Computed values

1. yttrium silver selenide Y2AgSe (Cmcm, no. 63): r2SCAN meta-GGA L* 72, CIELAB a* (+ red, − green) 10, b* 21, CIE 1976 a,b chroma 23
2. intermetallic Ca2Cu2Zn3 (C2/m, no. 12): r2SCAN meta-GGA L* 84, CIELAB a* (+ red, − green) 4, b* 8, CIE 1976 a,b chroma 9
3. intermetallic Sr2MgZn7 (P-4m2, no. 115): r2SCAN meta-GGA L* 88, CIELAB a* (+ red, − green) -2, b* 14, CIE 1976 a,b chroma 15
4. CaYIr2Ge4 (Immm): r2SCAN meta-GGA L* 72, CIELAB a* (+ red, − green) 3, b* 1, CIE 1976 a,b chroma 3
5. intermetallic NiPd2Ag (P4/mmm, no. 123): r2SCAN meta-GGA L* 85, CIELAB a* (+ red, − green) -1, b* 5, CIE 1976 a,b chroma 5
6. intermetallic RuAl5 (I4/mcm, no. 140): r2SCAN meta-GGA L* 76, CIELAB a* (+ red, − green) -2, b* 2, CIE 1976 a,b chroma 3
7. intermetallic La3Zn (Immm, no. 71): r2SCAN meta-GGA L* 86, CIELAB a* (+ red, − green) -1, b* 1, CIE 1976 a,b chroma 2
8. intermetallic NbAu4Zn (P4/mmm, no. 123): r2SCAN meta-GGA L* 79, CIELAB a* (+ red, − green) 2, b* 2, CIE 1976 a,b chroma 3
9. intermetallic Y4AgZnAl2 (R-3m, no. 166): r2SCAN meta-GGA L* 77, CIELAB a* (+ red, − green) 2, b* 1, CIE 1976 a,b chroma 3
10. intermetallic La2Pd3Sn2 (C2/m, no. 12): r2SCAN meta-GGA L* 77, CIELAB a* (+ red, − green) 2, b* 2, CIE 1976 a,b chroma 3
11. intermetallic Ce2Ni3Os (R-3m, no. 166): r2SCAN meta-GGA L* 84, CIELAB a* (+ red, − green) -1, b* 5, CIE 1976 a,b chroma 5
12. intermetallic YMgCu4 (F-43m, no. 216): r2SCAN meta-GGA L* 82, CIELAB a* (+ red, − green) 5, b* 10, CIE 1976 a,b chroma 11
13. Mg3RuRh2Ga3 (P-62m): r2SCAN meta-GGA L* 79, CIELAB a* (+ red, − green) 1, b* 0.00, CIE 1976 a,b chroma 1
14. intermetallic Sr3Ag4Ga2 (C2/m, no. 12): r2SCAN meta-GGA L* 84, CIELAB a* (+ red, − green) -2, b* 0.00, CIE 1976 a,b chroma 2
15. calcium nickel palladium germanide Ca2NiPd3Ge4 (P-4m2, no. 115): r2SCAN meta-GGA L* 82, CIELAB a* (+ red, − green) 1, b* 11, CIE 1976 a,b chroma 11
16. barium silver gallium nitride Ba2AgGaN (P21/m, no. 11): r²SCAN+rVV10 L* 61, CIELAB a* (+ red, − green) 9, b* -3, CIE 1976 a,b chroma 10
17. Cu2HgGeTe2Se2 (Fmm2): r²SCAN+rVV10 L* 64, CIELAB a* (+ red, − green) 0.00, b* 0.00, CIE 1976 a,b chroma 0.00
18. Ge2Te3 (R-3m, no. 166): r²SCAN+rVV10 L* 72, CIELAB a* (+ red, − green) 3, b* -12, CIE 1976 a,b chroma 12
19. copper niobium selenide CuNbSe2 (P21/m, no. 11): r2SCAN meta-GGA L* 66, CIELAB a* (+ red, − green) 0.00, b* -6, CIE 1976 a,b chroma 6
20. palladium germanide Pd2Ge (P4/nmm, no. 129): r2SCAN meta-GGA L* 79, CIELAB a* (+ red, − green) 5, b* 6, CIE 1976 a,b chroma 7
21. Sc4P2SeS (I-4m2, no. 119): r2SCAN meta-GGA L* 57, CIELAB a* (+ red, − green) -3, b* -6, CIE 1976 a,b chroma 7
22. intermetallic Mg2RuZn (Imm2, no. 44): r2SCAN meta-GGA L* 72, CIELAB a* (+ red, − green) 4, b* 0.00, CIE 1976 a,b chroma 4
23. intermetallic Sr3ScIn4 (P4/mmm, no. 123): r2SCAN meta-GGA L* 80, CIELAB a* (+ red, − green) 0.00, b* 3, CIE 1976 a,b chroma 3
24. lithium samarium germanide Li4Sm3Ge4 (Immm, no. 71): r2SCAN meta-GGA L* 73, CIELAB a* (+ red, − green) 2, b* 0.00, CIE 1976 a,b chroma 2
25. zirconium vanadium silver nitride Zr2VAgN (P4/mmm, no. 123): r2SCAN meta-GGA L* 78, CIELAB a* (+ red, − green) -4, b* 2, CIE 1976 a,b chroma 5
26. Y3Mg3CuAgAu (P-6): r2SCAN meta-GGA L* 85, CIELAB a* (+ red, − green) -2, b* 9, CIE 1976 a,b chroma 9
27. intermetallic Sc4Au3Ga (R-3m, no. 166): r2SCAN meta-GGA L* 70, CIELAB a* (+ red, − green) 0.00, b* -2, CIE 1976 a,b chroma 2
28. intermetallic Pd2Pt5Al (Pbam, no. 55): r2SCAN meta-GGA L* 87, CIELAB a* (+ red, − green) 0.00, b* 4, CIE 1976 a,b chroma 4
29. intermetallic SrNi3Sn2 (P63/mmc, no. 194): r2SCAN meta-GGA L* 73, CIELAB a* (+ red, − green) 2, b* 7, CIE 1976 a,b chroma 7
30. intermetallic YMg4Ni (Pmma, no. 51): r2SCAN meta-GGA L* 86, CIELAB a* (+ red, − green) -2, b* 3, CIE 1976 a,b chroma 4
31. intermetallic Y3NiPd2 (P4/mmm, no. 123): r2SCAN meta-GGA L* 74, CIELAB a* (+ red, − green) 4, b* 11, CIE 1976 a,b chroma 12
32. AgBiTeO6 (P-31c): r2SCAN meta-GGA L* 41, CIELAB a* (+ red, − green) -4, b* -7, CIE 1976 a,b chroma 8